Compound, Space group, Theory, Heat of formation [eV per atom]
La2Zr3N6, C2/m, DFT (r2SCAN), -1.68
Li1 Se8 Sn4, F-43m, DFT (r2SCAN), -0.54